Calculated properties

GeLa$_{2}$S in I4$_{1}$/amd, temperature: 300, bands: hse06, doping: 20 by Boltzmann transport at a constant relaxation time (r²SCAN's bands fitted to HSE06's, with spin-orbit coupling) => thermopower at room temperature for electron doping of 10²⁰ cm⁻³ within the constant scattering time approximation -4 μV/K, inertial (conductivity) effective mass at room temperature with 10²⁰ electrons/cm³ 0.24 m0, n-type Fermi surface complexity factor N$_{v}$*K* at 10²⁰ cm⁻³ and 300 K 5.4, S (p-type, 10²⁰ cm⁻³, 300 K, constant τ) -3 μV/K, inertial (conductivity) effective mass at room temperature with 10²⁰ holes/cm³ 0.23 m0, p-type N$_{v}$*K* at room temperature and a carrier density of 10²⁰ cm⁻³ 3.8
CdAs2 in Aea2, temperature: 300, bands: hse06, doping: 20 by Boltzmann transport at a constant relaxation time (r²SCAN's bands fitted to HSE06's, with spin-orbit coupling) => thermopower at room temperature for electron doping of 10²⁰ cm⁻³ within the constant scattering time approximation -93 μV/K, inertial (conductivity) effective mass at room temperature with 10²⁰ electrons/cm³ 0.32 m0, n-type Fermi surface complexity factor N$_{v}$*K* at 10²⁰ cm⁻³ and 300 K 3.3, maximum n-type power factor at room temperature (τ = 10 fs) 6.7 μW/(cm K²), best-axis power factor S²σ at optimal electron doping at room temperature for a relaxation time of 10 fs 11.1 μW/(cm K²), peak σS² along the most favorable axis relative to σS² along the least favorable axis at equal n-type doping (300 K) 3.4
OPbRa$_{3}$ in P6$_{3}$/mmc, temperature: 300, bands: hse06, doping: 20 by Boltzmann transport at a constant relaxation time (r²SCAN's bands fitted to HSE06's, with spin-orbit coupling) => thermopower at room temperature for electron doping of 10²⁰ cm⁻³ within the constant scattering time approximation -99 μV/K, inertial (conductivity) effective mass at room temperature with 10²⁰ electrons/cm³ 0.40 m0, n-type Fermi surface complexity factor N$_{v}$*K* at 10²⁰ cm⁻³ and 300 K 2.7, maximum n-type power factor at room temperature (τ = 10 fs) 6.8 μW/(cm K²), best-axis power factor S²σ at optimal electron doping at room temperature for a relaxation time of 10 fs 8.8 μW/(cm K²), peak σS² along the most favorable axis relative to σS² along the least favorable axis at equal n-type doping (300 K) 2.1